Al2RuTi (No. 216) by r2SCAN + SOC → r²SCAN bandgap including SOC 0.61 eV
GaNb2F11 (Ibam) by r2SCAN + SOC → r²SCAN bandgap including SOC 3.06 eV
Ca3Sb2 (tricalcium diantimonide) (No. 62) by r2SCAN + SOC → r²SCAN bandgap including SOC 0.93 eV
RbCs3Te2O8 (No. 164) by r2SCAN + SOC → r²SCAN bandgap including SOC 3.75 eV
Rb(UO2)2(C2O4)2(OH)·2H2O (No. 11) by r2SCAN + SOC → r²SCAN bandgap including SOC 2.30 eV
GeNb2Se4 (P21/c) by r2SCAN + SOC → r²SCAN bandgap including SOC 0.06 eV
C10H10Cl6N2O2U (P-1) by r2SCAN + SOC → r²SCAN bandgap including SOC 2.42 eV
SnH2F2 (P21) by r2SCAN + SOC → r²SCAN bandgap including SOC 4.09 eV